DFT results

- inverse spinel Mg2SnO4 (Imma), +1.5% shear strain between [010] and [001]: PBE+D3 (remark: doubtful) direction-averaged hole mass m_h (harmonic mean) 2.422 m_0
- Sr2HfSnO6 (C2/m), pressurized to 12 GPa: PBEsol (remark: doubtful) direction-averaged hole mass m_h (harmonic mean) 2.094 m_0
- SnCdSe2, two-dimensional structure, uniaxial strain ε_xx = +0.75%, x ∥ shortest lattice vector: WC direction-averaged hole mass m_h (harmonic mean) 0.670 m_0
- cubic BTO (Pm-3m): PBE (remark: doubtful) direction-averaged hole mass m_h (harmonic mean) 1.206 m_0
- rh-indium(III) oxide, under biaxial strain of +1% in the (10-10) plane: PBE (remark: doubtful) direction-averaged hole mass m_h (harmonic mean) 1.626 m_0
- beryllium selenide (P4_2/mnm): r2SCAN direction-averaged hole mass m_h (harmonic mean) 0.508 m_0
- GeCr2SiTe6 (R3): r2SCAN+rVV10 (remark: doubtful) direction-averaged hole mass m_h (harmonic mean) 0.313 m_0
- Cu4ICl3 (P-43m): GFN1-xTB (tight binding) direction-averaged hole mass m_h (harmonic mean) 1.949 m_0